According to r²SCAN, Ca2LiN3Si (P21/c) has a rms displacement along one axis at 298 K (Li) of 0.116 Å, a rms displacement along one axis at 298 K (Ca) of 0.089 Å, a rms displacement along one axis at 298 K (Si) of 0.068 Å and a rms displacement along one axis at 298 K (N) of 0.086 Å. At the HSE06+SOC level, electrons in SrIn2Se2S2 (Cccm) shows a highest power factor over relaxation time (300 K) of 10 ×10¹⁰ W/(m K² s), a highest power factor over relaxation time (600 K) of 26 ×10¹⁰ W/(m K² s) and a highest power factor over relaxation time (900 K) of 40 ×10¹⁰ W/(m K² s). According to r2SCAN+rVV10, As2PSb (Pm) (remark: without LO-TO splitting) has a highest zone-center phonon frequency of 320 cm⁻¹. According to r²SCAN, AlBa2O6Sb (Fm-3m) has a band edge's slope at 300 K (valence edge at a fixed lattice) of 0.26 meV/K, a band edge's zero point shift (valence edge at a fixed lattice) of 237 meV and a band edge's shift at 300 K (valence edge at a fixed lattice) of 274 meV. According to r2SCAN+U, Fe2O4Si (R-3) has a rms displacement at 298 K (Fe, c) of 0.070 Å, a rms displacement at 298 K (Fe, perpendicular to c) of 0.073 Å, a rms displacement at 298 K (Si, c) of 0.062 Å, a rms displacement at 298 K (Si, perpendicular to c) of 0.060 Å, a rms displacement at 298 K (O, c) of 0.078 Å and a rms displacement at 298 K (O, perpendicular to c) of 0.075 Å. According to r2SCAN+U, MnO6Sb2 (P-31m) (at 300 K) has a frequency below which heat is carried (50%) of 83 cm-1 and a frequency below which heat is carried (90%) of 244 cm-1. At the r2SCAN+rVV10 level, F8InPd2 (C2/m) (remark: has imaginary modes) shows a most imaginary phonon frequency of -118 cm-1. At the r²SCAN level, Al14Mg3O24 (Cm) (at 600 K) shows a frequency below which heat is carried (50%) of 96 cm-1 and a frequency below which heat is carried (90%) of 188 cm-1. According to r2SCAN+SOC, mobile holes (h⁺) in AuHfIn (F-43m) (remark: The undoped crystal's own electrons and holes change the coefficient by 10 μV/K or more up to 10¹⁹ per cm³ at 600 K and up to 10²⁰ at 900 K, and the second set's often at heavier doping and lower temperature too. Those values, of which some even have their sign reversed, hang on the gap, and on giving electrons and holes the same relaxation time. HSE06 gives these bands a gap of 0.51 eV) has a Seebeck coefficient at 900 K (doping 1e+18 per cm³) of -148 μV/K, a Seebeck coefficient at 900 K (doping 1e+19 per cm³) of -64 μV/K, a Seebeck coefficient at 900 K (doping 1e+20 per cm³) of 264 μV/K and a Seebeck coefficient at 900 K (doping 1e+21 per cm³) of 139 μV/K. According to r²SCAN, MnO6RhSr (P312) (remark: without LO-TO splitting) has a highest zone-center phonon frequency of 673 cm⁻¹. At the HSE06+SOC level, mobile holes (h⁺) in AgAuSe3Te (P21/m) shows a Seebeck coefficient at 600 K (doping 1e+18 per cm³) of 127 μV/K, a Seebeck coefficient at 600 K (doping 1e+19 per cm³) of 290 μV/K, a Seebeck coefficient at 600 K (doping 1e+20 per cm³) of 139 μV/K and a Seebeck coefficient at 600 K (doping 1e+21 per cm³) of 52 μV/K. At the r²SCAN level, HfLa2O5 (C2/c) (at 300 K) shows a median free path (heat carriers) of 20 nm, a median speed (heat carriers) of 2.7 km/s and a median lifetime (heat carriers) of 6.5 ps. According to r²SCAN, Mg2N3Ta (Cmc21) has a highest phonon frequency of 886 cm-1, a highest longitudinal phonon frequency at gamma of 873 cm-1, a mean phonon frequency of 411 cm-1, a Debye temperature of the mean phonon frequency of 788 K, a widest phonon gap of 27 cm-1 and a zero point energy of 76.4 meV/atom. According to r2SCAN and r2SCAN+rVV10, Cl3Er (C2/m) has a highest polar longitudinal frequency of 281 cm-1. According to r2SCAN+rVV10, FeS6Ta2 (Cm) (at 300 K) has a cubic forces at classical thermal displacements percent of harmonic of 14, a four phonon percent of heat carrying phonons scattering of 2 and a tunnelling percent of conductivity of 0.00. According to r²SCAN, O2Se (P212121) has a refractive indices for light polarised (along a) of 2.073, a refractive indices for light polarised (along b) of 1.824 and a refractive indices for light polarised (along c) of 2.113. Experiment gives O2Se (P42/mbc) a refractive index of 1.76 (at 589 nm, in the basal plane) and a refractive index of 1.76 (at 589 nm).